Simulation summary

Tl₂GeSe₃ (P1̄) by DFT (PBEsol) -> volume 28.2 Å³ per atom
chalcopyrite cadmium silicon diarsenide by DFT (PBEsol) -> volume 23.8 Å³ per atom
LaTaN₂O (P2₁/c) by MACE-MPA-0 (machine-learned potential) -> volume 13.5 Å³ per atom
Mn₄CoAl₅ (P4/mmm), ε_biax = -0.5% in the (001) plane by r2SCAN meta-GGA -> volume 12.9 Å³ per atom
Ru2NiAl (Fm-3m), -0.5% biaxial strain in the (001) plane by DFT (PBEsol) -> volume 12.6 Å³ per atom
C₁₆H₁₀ZnN₄O₂ (P1̄), -1.2% [100] uniaxial strain by r2SCAN+D3(BJ) -> volume 9.7 Å³ per atom
Ti₄Ir₂Co (R3̄m) by PET-OMat-S (machine-learned potential) -> volume 16.0 Å³ per atom
Ru₃Co (Pmm2) by DFT (PBEsol) -> volume 12.6 Å³ per atom
Ru₂Co₂Ni₃ (Cmmm) by DFT (PBEsol) -> volume 11.4 Å³ per atom
V₃Co₄Ge₂Si₂ (Immm) by r2SCAN meta-GGA -> volume 12.3 Å³ per atom
MnFe₃PtNi (Pmm2) by DFT (PBEsol) (remark: doubtful) -> volume 11.7 Å³ per atom
NbV₂W₉ (Immm) by HSE06 hybrid DFT -> volume 15.5 Å³ per atom
Ru₉Ni (P6̄m2) by GFN1-xTB (tight binding) -> volume 14.0 Å³ per atom
Mg₃Y₃RhCuZn (P6̄2m) by DFT (PBEsol) -> volume 20.9 Å³ per atom
InGa₂B₂Bi₅ (R3m) by MACE-MPA-0 (machine-learned potential) -> volume 28.2 Å³ per atom
VFe₃ (I4/mmm) by N12 (remark: doubtful) -> volume 11.3 Å³ per atom